With DFT-r2SCAN, we obtain for Cd1 La3 Li1 O6 (R-3c, #167) a total magnetic moment per atom of 0.0 μ_B/atom. Calculations on Cs1 Cu1 Mo1 S4(110) (I-4, #82) with DFT-r2SCAN yield a surface energy per unit area of 0.2 J/m2. With DFT-r2SCAN, we obtain for Hf3 O10 Sr4(001) (I4/mmm, #139) an IP of 4.7 eV. Calculations on Cd1 Se2 Sn1 (Cmc2$_1$, #36) with DD-r²SCANH with spin-orbit coupling yield a difference between the lowest direct and fundamental band gaps (E$_{dir}$ − E$_g$) in DD-r2SCANH of 0.02 eV.